Simulation summary

We ran r²SCAN on the (100) surface of BiScO4 (Cmmm) and found that its ionization potential is 7.78 eV.